DFT results

With HSE06 on r2SCAN geometries, we obtain for rutile GeO2 (P42/mnm) with Ta on 6.25% of the Ge sites (2.2×10²¹ cm⁻³) (periodic array of neutral dopants, at the undoped r2SCAN lattice, no spin-orbit coupling) (remark: not checked against measurements) a computed undoped host band gap of 3.719 eV.
With r²SCAN, we obtain for O-doped AlAs (F-43m, 3.4×10²⁰ cm⁻³, 1.56% of As sites substituted) (neutral dopants in a periodic supercell, lattice constants fixed at the undoped r2SCAN values, 3m site symmetry, without SOC) (remark: not checked against measurements) a computed undoped host band gap of 1.808 eV.